DFT results

Formula & Symmetry & Case & Theory & Remark & Result \\
\hline
reaction Al(CH$_3$CH(CH$_2$)CH$_3$)(CH$_2$CHCH$_2$)* → Al(CH$_2$CHCH$_2$)* + CH$_3$CH(CH$_2$)CH$_3$* on Al/Ni-terminated NiAl(110) & - & - & harmonic transition-state theory on optB88-vdW//rev-vdW-DF2 & the same calculation in rev-vdW-DF2 missed its lab check on barriers & 200 °C forward rate constant, log10(k/s⁻¹) 5.6; 300 °C forward rate constant, log10(k/s⁻¹) 6.8; 400 °C forward rate constant, log10(k/s⁻¹) 7.7; log10 of the reverse rate constant in s⁻¹ at 300 °C, per site at unit coverages 11.4 \\
amorphous Si3N4 with 4.3 NH2 and 4.3 NH per nm², carrying the product of N-H* + Ru(C6H6)(chd) → N-Ru(C6H6)(chd·H)* & - & reaction Ru(C6H6)(chd·H)* + H2 → RuH(C6H6)(chd·H)* + H* (with that H on an atom that held the fragment), 1.16 nm² surface unit cell, gas-phase pressure of 10 Pa & transition-state theory on HSE06-D3(BJ)//r2SCAN+rVV10 & not checked against measurements; a lower path may exist; its edge-sharing tetrahedra may be unusually reactive; one patch of a glass that a learned potential made; the precursor's own reaction is doubtful; the product can fall back, so it assumes a further step that takes 1 s; the slab has a lower form; with estimated vibrations & log10(net TOF / s⁻¹) at 150 °C, without competing reactions -4.8; log10(net TOF / s⁻¹) at 250 °C, without competing reactions -5.9; log10(net TOF / s⁻¹) at 350 °C, without competing reactions -6.7; log10(net TOF / s⁻¹) at 450 °C, without competing reactions -7.3 \\
alpha-Al2O3 & R-3c & C on Al's site next to interstitial O, charge +2, spin 1/2, about C1 symmetry, nucleus: Al with 6 O at 1.82 to 2.00 Å, 1.92 Å from the atom with the most spin & HSE06 & the sign means little, as η is near 1 & ²⁷Al nuclear quadrupole coupling constant (NQCC) -3.44 MHz; quadrupolar asymmetry parameter η$_Q$ 0.95 \\
zircon-type HfSiO$_4$ & - & H$_\text{i}$, M$_{tot}$ = 1 μ_B at q = 0, M$_{tot}$ = 0 μ_B at q = -1 & HSE06 + one-dimensional multiphonon theory & one charge is never the lowest (negative U); one vibration describes it poorly; other routes probably dominate; such values missed their lab check badly, and real capture can be far faster & σ$_p$ (direct multiphonon, 300 K, q = -1) 2.3e-17 cm²; σ$_p$ (direct multiphonon, 150 K, q = -1) 1.9e-17 cm²; σ$_p$ (direct multiphonon, 450 K, q = -1) 4.9e-17 cm²; hole capture coefficient C$_p$ at room temperature by direct multiphonon capture, initial charge state -1 1.4e-10 cm³/s; thermal activation energy of σ$_p$ near 300 K, hole capture by the defect in charge state -1 0.03 eV \\
diamond cubic Si & Fd-3m & Al on Si's site next to S on Si's site, charge 0, spin 1/2, about Cs symmetry, nucleus: Si with 4 Si at 2.35 to 2.36 Å, 5.77 Å from the atom with the most spin, mean of 2 alike & HSE06 & - & local spin population from Voronoi analysis 0.018 electrons; N$_s$↑ − N$_s$↓ in the atom's PAW sphere 0.003 electrons; l = 1 component of the spin population in the atom's PAW sphere 0.005 electrons \\
polar orthorhombic (Pca21) ZrO$_2$ with Sr on 3.12% of the cation sites and compensating vacancies on 1.56% of the O sites & - & (001) film, in-plane biaxial strain 0%, a single quasi-random Zr$_{31}$SrO$_{63}$ configuration & LDA & not checked against measurements & orientationally averaged static dielectric constant, clamped cell 24.8; low-frequency dielectric constant along the growth direction at constant strain 26.8; direction-averaged optical permittivity 5.43; ε$_a$ at fixed strain (static, long axis) 21.4; κ along b (static, fixed strain) 26.2; static k value along the polar c axis at fixed strain 26.8 \\
body-centered cubic Rb & - & - & PBEsol + Boltzmann transport with electron-phonon scattering & - & resistivity due to electron-phonon scattering at 295 K 13.8 μΩ·cm; electron mean free path λ at 295 K, from the ρλ product and the phonon-limited resistivity 18.0 nm \\
adsorbed PH$_3$ on the Ru/Si-terminated (110) surface of CsCl-type RuSi & - & - & RPBE//rev-vdW-DF2 & the same calculation in rev-vdW-DF2 missed its lab check; some starts fell apart, so it may be short-lived & E$_{ad}$ (negative = bound) -0.92 eV \\
dried amorphous SiO2, with strained, exposed Si and 1.4 free OH per nm² & - & reaction SiH4 → SiH3* + H*, 1.45 nm² cell, gas at 10 Pa & transition-state theory on optB88-vdW//r2SCAN+rVV10 & r2SCAN+rVV10 missed its lab check on sticking probabilities; one patch of a glass that a learned potential made; the product can fall back, so it assumes a further step that takes 1 s; the slab has a lower form; with estimated vibrations & log10(net TOF / s⁻¹) at 150 °C, without competing reactions 0.0; log10(net TOF / s⁻¹) at 250 °C, without competing reactions 0.2; log10(net TOF / s⁻¹) at 350 °C, without competing reactions -0.5; log10(net TOF / s⁻¹) at 450 °C, without competing reactions -1.9 \\
adsorbate-free Cu$_2$O(111) & - & ordered monolayer of the phosphonic acid C11H25O3P (R-PO(OH)2 → RPO3H* + H*, R = undecyl, H* on a surface anion), 4.84 molecules/nm², 3 per cell & r2SCAN+rVV10 on rev-vdW-DF2 geometries & this kind of calculation missed its lab check; such changes were mostly too negative; a non-stoichiometric surface may be more stable; not every molecule is bonded to the surface; protons moved, so the layer isn't quite the equation's product; includes a rearrangement of the surface & surface-dipole contribution to the work function change on coating (vacuum-level step, no band bending) -1.05 eV \\
the reaction MoCp(CO)2(NO)* → Mo(cyclo[CCHCHCHCH])(CO)2(NO)* + H* on Mo(110) & - & - & rev-vdW-DF2 & it probably has a faster way to split & transition-state C–H bond length for the bond being broken 1.59 Å; imaginary frequency of the transition state (magnitude, rigid slab) 842 cm⁻¹; net Bader charge of the adsorbate at the transition state -3.00 e; ZPE difference between transition state and initial state -0.19 eV \\
vacant O site with 2 of the surrounding O atoms replaced by 2 N near the SiO$_2$/InGaZnO$_4$ interface (both amorphous, model 2) & - & 1.3 Å deep in a-InGaZnO$_4$, measured from interface 2 & HSE06 & one site in one model; the defect moves or rebonds away from this site & total spin magnetization in charge state +4 2 μB; largest local magnetic moment by Hirshfeld analysis, on N, charge state +4 0.91 μB \\
amorphous Ga-Zn oxide (Ga:Zn = 5:1) & - & Ga atom (with a share of the trapped electrons; neighbours O at 1.92, 1.92 and 1.93 Å; H at 2.15 Å; nearest metal Ga at 2.44 Å; 1.54 Å from the defect) at an O vacancy holding one H (charge -1; as H on metal; the missing O was bonded to 3 Ga; nearest metals Ga at 1.5 Å, Ga at 1.7 Å, Ga at 1.9 Å, Ga at 3.3 Å and Ga at 3.5 Å) & r2SCAN ΔSCF & not checked against measurements; a learned potential made the glass; metals trap two of the electrons, and in HSE06 such forms are almost never as stable as charge +1; without the cell's charged background, about 0.2 eV higher per unit of positive charge & ΔE$_B$(Ga 2p) with respect to the pristine-film Ga average -0.46 eV \\
bare copper(111) & - & reaction TaCl5 → TaCl4* + Cl*, 0.88 nm² supercell & r2SCAN+rVV10 & not checked against measurements & reaction energy from the separated reactants to the adsorbed products, with the surface annealed -2.05 eV \\
NH$_3$ on anatase TiO$_2$(101) fluorinated to 5.2 nm⁻² terminal F plus 5.2 nm⁻² bridging F & - & intact molecule, surface coverage 0.86 nm^-2 & ωB97M-V//r2SCAN+rVV10 & not checked against measurements & energy of adsorption, negative when adsorption is favorable -0.70 eV \\
reaction TiI4(g) + 4 SiHCl3(g) + 2 H2(g) → TiSi2(s) + 2 SiCl4(g) + 4 HCl(g) + 4 HI(g) & - & - & ωB97M(2) with measured sublimation enthalpies and rev-vdW-DF2's formation energy of the solid & the same calculation in ωB97M-V missed its lab check & ΔH$_r$ at 298 K 5.38 eV \\
the reaction Ru(chd)(CO)* → Ru(chd)* + CO* on Ru(10-15) & - & chd: 1,3-cyclohexadiene & harmonic transition-state theory on rev-vdW-DF2 & this method missed its lab check on barriers & 200 °C forward rate constant, log10(k/s⁻¹) 12.1; 300 °C forward rate constant, log10(k/s⁻¹) 12.4; 400 °C forward rate constant, log10(k/s⁻¹) 12.6; log10 of the reverse rate constant in s⁻¹ at 300 °C, per site at unit coverages 9.4 \\
clean Si-Co-Si trilayer-terminated CoSi$_2$(111) & - & S atom (bonded to 2 H, and to Co of the surface) of intact adsorbed H2S, adsorption density 0.91 nm⁻² & r2SCAN ΔSCF on r2SCAN+rVV10 geometries & its lab check passed, but had no case like this; at best metastable, as a reacted form is lower & S 2p3/2 XPS peak position on a Fermi-referenced binding-energy scale calibrated with one measured line 163.87 eV \\
wurtzite GaN & P63mc & Au on Ga's site, net spin 3 μB at charge +1 and 2 μB at charge 0 & HSE06 & - & mass-weighted structural difference ΔQ = (Σ m$_i$ ΔR_i²)^½ between charge states +1 and 0 2.65 amu^½ Å; maximum atomic displacement between charge states +1 and 0 0.16 Å \\
gaseous Co(NMe2)⁻ & - & quartet, anion of: (dimethylamido)cobalt & B2GP-PLYP-D3(BJ)//ωB97X-D3(BJ) & the doublet is spin-contaminated, so the true gap may differ much & relative electronic energy of the doublet state (quartet = 0) 0.10 eV \\
gaseous trimethylphosphine (PMe3) & - & C atom (bonded to 3 H and P; one of 3 alike), single molecule in vacuum & r2SCAN+rVV10 & - & carbon–hydrogen bond length 1.09 Å; carbon–phosphorus bond length 1.84 Å \\
H-passivated Si(001)-2×1 & - & reaction SnCl2(g) + H* → SnHCl2* (insertion in a surface bond) at a surface Ge atom next to Ge, 2.36 nm² supercell & transition-state theory on rev-vdW-DF2//r2SCAN+rVV10 & not checked against measurements & lg(r/s⁻¹) per vacant site for reaction from the gas phase at 400 °C and 1 Torr -4.5; lg(r/s⁻¹) per vacant site for reaction from the gas phase at 600 °C and 1 Torr -3.0; lg(r/s⁻¹) per vacant site for reaction from the gas phase at 800 °C and 1 Torr -2.1; lg(r/s⁻¹) per vacant site for reaction from the gas phase at 1000 °C and 1 Torr -1.4; log10(k/s⁻¹) from the adsorbed state at 400 °C 2.9; log10(k/s⁻¹) from the adsorbed state at 600 °C 5.2 \\
pristine (010) facet of Pnma NiSi (smallest lattice constant b) & - & surface Si atom (bonded to H, 4 Ni and Si; 0.1 Å above the adsorbate-free surface's top heavy atom) beside reacted GeH4 (split into GeH3 (on Ni and Si) and H (on Si)), adsorption density 0.89 nm⁻² & r2SCAN ΔSCF on r2SCAN+rVV10 geometries & its lab check passed, but had no case like this; the thin slab distorts; the surface is metastable, as it has a lower form; other products may be lower & Si 2p3/2 XPS peak position on a Fermi-referenced binding-energy scale calibrated with one measured line 99.17 eV; Si 2p3/2 core-level shift with respect to the substrate line -0.40 eV; Si 2p3/2 XPS shift due to initial-state effects, measured from the substrate's own peak -0.48 eV; final-state component of the Si 2p3/2 CLS (referenced to the substrate line) 0.08 eV \\
amorphous Si$_{44}$O$_{66}$ (SiOₓ, x = 1.5) & - & reaction Si-Si + H2O → Si-OH + H-Si of one molecule with one Si-Si bond, at one 2.33 Å bond picked as typical, with the attacked Si bonded to 3 O and 1 Si, and the leaving Si to 1 O and 3 Si at angles of 104°, 108° and 114° to the bond, at the transition state & r2SCAN+rVV10 & the glass is a bond-switching model; other bonds change too; the highest of 2 saddles & Bader charge on the attacked Si atom 2.93 e; Bader effective charge of the departing Si atom 0.85 e; Bader charge q of the O from the incoming molecule -1.28 e; AIM charge on the hydrogen atom being transferred -0.65 e \\
binding of C$_3$H$_4$O$_4$ to [B(OH)$_3$] in water to give [B(C$_3$H$_3$O$_4$)(OH)$_2$(H$_2$O)] & - & ligand, in any protonation state: malonate & r2SCAN-D4/SMD//B3LYP-D4 with no outer waters & not checked against measurements, and ωB97M-V/SMD's mean absolute error on binding constants is 8.1 log units & log K at 25 °C -7.7 \\
the gas-phase dissociative ionization e⁻ + AcOH → CH3CO⁺ + OH + 2 e⁻ & - & parent molecule: acetic acid & CCSD(T)//ωB97X-D3(BJ) & - & thermochemical reaction threshold ΔE(0 K) 11.56 eV \\
gaseous RhH(OAc)2 & - & name: bis(acetato)hydridorhodium & binary-encounter-Bethe (BEB) theory on Hartree-Fock orbitals with an ωB97M-V threshold & not checked against measurements; Hartree-Fock's electronic state may differ from DFT's & total electron ionization cross section at 70 eV 18.0 Å²; total electron ionization cross section at 100 eV 18.4 Å²; total electron ionization cross section at 200 eV 15.7 Å²; total electron ionization cross section at 500 eV 9.77 Å²; total electron ionization cross section at 1000 eV 6.07 Å² \\
isolated slab with 6 metal-atom layers built from bulk P21/c ZrO$_2$ in the (010) orientation & - & O adatoms bound as peroxide, 1 per 27 Å² on each surface & one-shot HSE06 on r2SCAN+rVV10 orbitals and geometries & not checked against measurements; the k-mesh can miss a band edge & ionisation energy (mean of both faces) 8.81 eV; mean electron affinity of the two faces 3.66 eV; computed E$_g$ (counting any surface states) 5.16 eV \\
(110) 180° DW in polar Pca21-phase HfO$_2$ & - & a twin that exchanges a and b, by the operation (b,a,-c) & HSE06 on r2SCAN+rVV10 geometries & not checked against measurements & computed E$_g$ (of a single domain, on the supercell's k-mesh) 6.13 eV; computed E$_g$ (with the walls, on the supercell's k-mesh) 5.76 eV; valence band maximum referenced to the monodomain VBM 0.21 eV; conduction band edge relative to a single domain's -0.16 eV \\
Ta5Sb4 & I4/m & r2SCAN structure & PBEsol & - & areal ballistic conductance for transport normal to the (001) plane 0.345 ×10¹⁵ S/m²; areal ballistic conductance for transport normal to the (100) plane 0.294 ×10¹⁵ S/m²; areal ballistic conductance for transport normal to the (110) plane 0.269 ×10¹⁵ S/m²; areal ballistic conductance for transport normal to the (101) plane 0.338 ×10¹⁵ S/m²; areal ballistic conductance for transport normal to the (111) plane 0.333 ×10¹⁵ S/m² \\
surface reaction B2* → 2 B* over the Al-terminated (110) plane of Al$_3$Ti & - & - & optB88-vdW//rev-vdW-DF2 & the same calculation in rev-vdW-DF2 missed its lab check; the saddle has no imaginary mode on a rigid slab; a lower path, on which other bonds change too, may exist & E$_{TS}$ − E$_{IS}$, with the adsorbed reactant as initial state 2.23 eV \\
Nb(110) with 3.3 F per nm² on its terrace & - & etch step *NbOF2 + *F → NbOF3(g) (the Nb is an adatom, and takes F from the terrace), 1.23 nm² cell & RPBE//r2SCAN+rVV10 & not checked against measurements; its electronic state is in doubt & kinetic barrier 0.51 eV; E$_{TS}$ − E$_{products}$(ads) 0.24 eV; overall barrier including desorption (largest rise from any state to a later one) 1.79 eV \\